According to r2SCAN meta-GGA, the (010) surface of VPd5 [Cmmm] (22.8 Å film) has a surface energy per unit area of 1.50 J m⁻².
According to PET-OMat-S (machine-learned potential), the (100) surface of AlSnS2 [I4/mcm] (3.9 Å film) has a surface energy per unit area of 0.19 J m⁻².
At the optPBE-vdW level, Pd₈Zn₂Sb(110) [C2/m, No. 12] (3.9 Å thick film) (remark: doubtful: it includes the strain energy of another functional's geometry) shows a surface energy per unit area of 1.50 J m⁻².
At the PET-OMat-S (machine-learned potential) level, Ca₃In₃Sn₂(001) [Cmcm, No. 63] (16.3 Å thick film) shows a surface energy per unit area of 0.49 J m⁻².
According to GGA-PBEsol, PdNi₄Cu₄(001) [I4/mmm, No. 139] (3.5 Å thick film) has a surface energy per unit area of 2.15 J m⁻².
At the HSE06 hybrid DFT level, CaFeSn₃(100) [I4mm, No. 107] (7.1 Å thick film) (remark: doubtful: it includes the strain energy of another functional's geometry) shows a surface energy per unit area of 0.43 J m⁻².
At the HSE06 hybrid DFT level, C54 RuAl₂(010) (6.0 Å thick film) (remark: doubtful: it includes the strain energy of another functional's geometry) shows a surface energy per unit area of 2.70 J m⁻².
According to r2SCAN meta-GGA, AuCrTe₂(112̄0) [R3̄m, No. 166] (7.9 Å thick film) has a surface energy per unit area of 0.44 J m⁻².
According to PET-OMAD-S (machine-learned potential), the (100) surface of LaGaAl3 [I4mm] (6.4 Å film) has a surface energy per unit area of 0.83 J m⁻².
According to GGA-PBEsol, Pb₅SSe₂Te₂(010) [C2/m, No. 12] (6.6 Å thick film) has a surface energy per unit area of 0.54 J m⁻².
According to r²SCAN+SOC, the (100) surface of PtAg3 [I4/mmm] (8.1 Å film) has a surface energy per unit area of 1.25 J m⁻².
According to PBEsol+D3(BJ), MgCd₂STe₂(010) [Cm, No. 8] (6.6 Å thick film) (remark: doubtful: it includes the strain energy of another functional's geometry) has a surface energy per unit area of 0.60 J m⁻².